With r²SCAN+rVV10, we obtain for a free-standing (-101) film of 5 cation layers cut from monoclinic (P21/c) HfO2 (bare) (remark: not checked against measurements) an average bond length d_avg in cation layer 1 from the surface (mean of both sides of the slab) of 2.066 Å, an average bond length d_avg in cation layer 2 from the surface (mean of both sides of the slab) of 2.123 Å and an average bond length d_avg in cation layer 3 from the surface (mean of both sides of the slab) of 2.133 Å.
Calculations on Al at the Si position next to C at the O position in α-quartz silicon dioxide (charge +1, atom: Al with 3 O at 1.67 to 1.93 Å and 1 C at 2.00 Å, part of the defect) with r²SCAN ΔSCF (remark: such values missed their lab check, which had only other elements) yield an Al 2p core-level binding energy shift relative to substitutional Al on the Si site in charge state -1 of 2.73 eV, an initial-state contribution to the Al 2p core-level shift relative to substitutional Al on the Si site in charge state -1 of 3.06 eV and an Al 2p XPS shift due to final-state effects (referenced to aluminum substituting for silicon in the -1 charge state) of -0.33 eV.
With HSE06 at r²SCAN's lattice, we obtain for S at the O position next to the H interstitial in monoclinic gallium(III) oxide (charge +1, at a 3-fold site of O, C1 symmetry, local vibrational mode: the 2nd highest of 2, a bend or wag of H across its bond to O) (remark: the structure may be metastable in r2SCAN) a harmonic frequency ω of 1009 cm-1.
With DFT (PBEsol), we obtain for wurtzite-structure AlN containing 4.17 at.% calcium and 4.17 at.% titanium relative to total cations (σ = 0, monodomain, single SQS configuration, Al₄₄Ca₂Ti₂N₄₈) (remark: not checked against measurements) an e33 piezoelectric coefficient of 1.70 C/m2, an e31 piezoelectric coefficient of -0.62 C/m2, an e15 piezoelectric coefficient of -0.33 C/m2 and an e31,f of -1.25 C/m2.
Calculations on a free-standing 1.94 nm thick (100) film of RuAl [Pm-3m] (13 atomic layers, both faces Al-terminated, 300 K, current along [011]) with RPBE on rescaled r²SCAN geometries (remark: not checked against measurements) yield a ballistic-limit G/W (chemical potential shift Δμ = -0.2 eV) of 31.2 G₀/nm, a ballistic-limit G/W (chemical potential shift Δμ = -0.1 eV) of 28.4 G₀/nm, a ballistic-limit G/W (chemical potential shift Δμ = +0.1 eV) of 22.1 G₀/nm and a ballistic-limit G/W (chemical potential shift Δμ = +0.2 eV) of 18.2 G₀/nm.
With RPBE + a Boltzmann size-effect model, we obtain for BPd₂ [Pnnm, orthorhombic] (orientation-averaged, single crystal, diffuse surface scattering (p = 0)) (remark: not checked against measurements; its bulk resistivity comes from a calculation that missed its lab check) an electrical resistivity as a 5 nm thin film at 295 K of 28.7 micro-ohm cm, an electrical resistivity as a 10 nm thin film at 295 K of 21.5 micro-ohm cm, an electrical resistivity as a 20 nm thin film at 295 K of 17.7 micro-ohm cm and an electrical resistivity as a 50 nm thin film at 295 K of 15.4 micro-ohm cm.
Calculations on a Si dangling bond (backed by two Si and one O) with B in place of the Si near the interface of HfO2 on Si(001) (0.5 Å deep in Si, interface 1, top HfO₂/Si(001) interface) with DFT (r2SCAN) (remark: one site in one model; shallow levels aren't counted) yield a thermodynamically stable charge state across the entire band gap of Si of 0.00 e.
Calculations on the removal of one surface atom as RuCl3(g) on initially clean Ru(0001) after adsorption of 11.9 Cl atoms per nm² (simulation cell with a 0.76 nm² cross-section parallel to the surface) with RPBE//r²SCAN+rVV10 (remark: not checked against measurements; an upper bound) yield a minimum removal energy over the sites sampled, any ligands coming from the surface of 1.01 eV.
Calculations on the reaction HfCl4 → HfCl3* + Cl* at a full inhibitor layer of butanethiol (bound by BuSH + OH* → C4H9S* + H2O; 5.2 per nm²), less one molecule per cell, on a-InGaZnO₄ with an OH site density of 6.9 sites/nm² (cell footprint 1.16 nm², gas pressure set to 10 Pa) with transition-state theory on rev-vdW-DF2//r²SCAN+rVV10 (remark: not checked against measurements; from a constrained structure, not a true saddle; one patch of a glass that a learned potential made; the slab has a lower form; the top may be a constrained point on the way into the layer; with estimated vibrations) yield a lg(r_net / s⁻¹) per site, competing pathways excluded, T = 150 °C of 0.1, a lg(r_net / s⁻¹) per site, competing pathways excluded, T = 250 °C of -0.1 and a lg(r_net / s⁻¹) per site, competing pathways excluded, T = 350 °C of -1.2.
With RPBE, we obtain for C interstitial at the asymmetric Σ33 (-2 -13 5)/(-3 -3 2) grain boundary in bcc Mo (misorientation angle 33.6°) (rank 2 among 76 sites, lowest MLIP energy first, solute density 0.72 nm⁻²) (remark: not checked against measurements) a solute segregation energy with respect to the most stable solute site in bulk Mo (negative for attraction) of -1.96 eV.
Calculations on the gas-phase dissociative ionization e⁻ + SnMe3(NCO) → SnMe3 + NCO⁺ + 2 e⁻ with B2GP-PLYP-D3(BJ)//ωB97X-D3(BJ) (remark: not checked against measurements) yield a 0 K thermochemical threshold energy of 16.04 eV.
With r²SCAN ΔSCF on HSE06 geometries, we obtain for an added O atom (bonded to 2 Si at 1.60 Å with an angle of 136°; 6.1 Å into the amorphous SiO2 from the interface) at interstitial O (charge 0; 6.2 Å into the amorphous SiO2 from the interface) in a stack of o-phase HfO₂(100) on an amorphous SiO₂ layer (remark: atoms' shifts narrowly missed their lab check; one small model of the interface; includes this model's interface dipole) a core-level O 1s binding-energy shift (relative to the mean line inside the orthorhombic HfO2 without the defect) of 2.08 eV.
With rev-vdW-DF2//r²SCAN+rVV10, we obtain for the reaction N-H* + HfCl4 → N-HfCl3* + HCl at a full inhibitor layer of butanal (bound by butanal → C4H8O*; 0.9 per nm²) on a-Si₃N₄ with 4.3 NH₂/nm² and 4.3 NH/nm² (cell footprint 1.16 nm²) (remark: not checked against measurements; its edge-sharing tetrahedra may be unusually reactive; one patch of a glass that a learned potential made; the slab has a lower form) an energy change of reaction from isolated reactants to adsorbed products of -0.99 eV and a reaction energy between isolated reactants and isolated products of -0.59 eV.
Calculations on molybdenum interstitial at the 30° Shockley partial in silicon (Si) [Fd-3m, cubic] (Burgers vector 1/6⟨112⟩, line along ⟨110⟩, glide plane (111), core structure: glide set, with its core atoms paired along the line, one defect per 15.4 Å of line) with DFT (r2SCAN) yield a distance between Mo and its closest neighboring atom at the core, charge 0 of 2.4 Å, a Löwdin Q(Mo), core site, charge state 0 of 0.12 e, a lowest-energy site to core center distance (q = 0) of 5.1 Å and an excess Voronoi volume of its most stable site in the clean dislocation core, for charge state 0 of 2.7 %.
With HISS, we obtain for the interstitial O₂ molecule in In₂O₃ (amorphous) (at a site beside a void where it rests at charge 0 as a triplet O2 molecule, with O bonded to In at 2.62 Å, In at 2.64 Å, and O bonded to no metal, Fermi level at the conduction band minimum, against O2 gas) (remark: a learned potential made the glass; not checked against measurements, and a related check on crystals missed; without dispersion; one site in one model) a formation energy at charge 0 of 1.39 eV, a formation energy at charge -1 of 0.47 eV and a formation energy at charge -2 of 0.35 eV.
Calculations on P on Si's site in Si2N2O [Cmc21] (charge 0, spin 1/2, about C1 symmetry, nucleus: O with 2 Si at 1.61 Å, 3.82 Å from the atom with the most spin) with DD-PBE0 on HSE06 geometries (remark: this charge is never the stable one) yield a ¹⁷O hyperfine coupling (A_xx + A_yy + A_zz)/3 of -6.93 MHz, an anisotropic ¹⁷O hyperfine coupling constant b (A∥ = a + 2b) of -0.63 MHz, a ¹⁷O nuclear quadrupole coupling e²Qq/h of -5.24 MHz and a ∫(ρ↑ − ρ↓) dV over the atom's Voronoi cell of 0.006 electrons.
With r²SCAN on r²SCAN+rVV10 geometries, we obtain for a polar o-phase (Pca21) ZrO₂ (011) film with 8 layers of metal ions and vacuum on both sides (polar axis ∥ c, H₂O adsorbed on both sides (4 per side per 38 Å² cell), the positive side losing 1 H⁺ per cell to the negative side) (remark: not checked against measurements) a surface formation energy (mean of both faces, relative to the crystal and free H2O at 0 K) of -0.43 J m-2, a total energy referenced to the bulk monoclinic (P21/c) crystal and isolated H₂O molecules at T = 0 K of -78.6 meV per cation and an energy of the parent bulk crystal relative to the bulk monoclinic (P21/c) phase of 50.0 meV per cation.
With r²SCAN-D4//ωB97X-D3(BJ), we obtain for the gas-phase dissociative electron attachment e⁻ + Rh(MeCp)(cod) → Rh(cod)⁻ + MeCp (cod: 1,5-cyclooctadiene) (remark: not checked against measurements; a ground state's spin is unsure) a 0 K thermochemical threshold energy of 3.74 eV.
With DFT (r2SCAN), we obtain for an O atom (bonded to 1 In, 1 Ga and 1 Zn; 2.91 Å from the defect) at interstitial H (charge -1; as H on metal; nearest metals Ga at 1.6 Å, Zn at 2.0 Å, Zn at 2.1 Å, Zn at 3.2 Å and Zn at 3.3 Å) in amorphous 1:3:6 indium-gallium-zinc oxide (remark: not checked against measurements; a learned potential made the glass; usually not the lowest form at this charge; without the cell's charged background, about 0.2 eV higher per unit of positive charge; with the core hole its sign may differ) an initial-state contribution to the O 1s binding energy shift from the average over O atoms in the defect-free film of -0.09 eV and an initial-state contribution to the O 1s binding energy shift, referenced to the same atom with no defect present of 0.02 eV.
Calculations on Si–N bond cleavage by aqueous OH⁻ in the silicon nitride cluster model Si(NH₂)₂(OH)-NHSiH₃ (no further explicit waters, etchant at 1 mol/L, associative path) with PBE0-D3(BJ)/SMD//B3LYP-D4 (remark: this method missed its lab check; with so few waters the separated reactants lie too high, so the etchant seems too reactive; ωB97M-V's Si-N barriers are far below those from measured etch rates) yield an overall free-energy barrier ΔG‡ (25 °C, largest climb from the reactants or any earlier minimum) of 73.3 kJ/mol and a log10 of the per-bond transition state theory rate in s⁻¹ at 25 °C in 1 M etchant of -0.1.
Calculations on a free pair of neutral germanium and barium atoms (pair energy minus the sum of the isolated-atom energies, lowest state found) with scalar-relativistic r²SCAN (remark: not checked against measurements) yield a pair potential V(r) at r = 0.7 Å of 845.9 eV, a pair potential V(r) at r = 0.8 Å of 510.9 eV, a pair potential V(r) at r = 0.9 Å of 315.5 eV, a pair potential V(r) at r = 1 Å of 203.0 eV, a pair potential V(r) at r = 1.1 Å of 135.2 eV and a pair potential V(r) at r = 1.2 Å of 91.49 eV.
Calculations on gaseous MoCl3(NH2) (name: amidotrichloromolybdenum) with ωB97M-V without VV10//ωB97X-D3(BJ) (remark: not checked against measurements) yield a mean static electronic polarisability of 14.3 Å³.
With B2GP-PLYP-D3(BJ)//ωB97X-D3(BJ), we obtain for the gas-phase dissociative electron attachment e⁻ + Ta(OEt)2 → Ta(OEt)⁻ + OEt (remark: not checked against measurements; a ground state's spin is unsure; a structure keeps a stray imaginary mode) a 0 K thermochemical threshold energy of 5.39 eV.
With HSE06 (partly with r²SCAN force constants) + T-matrix, we obtain for Cd at the Ga position in gallium(III) nitride (GaN) (net charge -1 e) (remark: not checked against measurements; the defect's scattering is probably a little low; a weak resonance can come from the cell's size) a phonon frequency at the scattering resonance of 3.3 THz.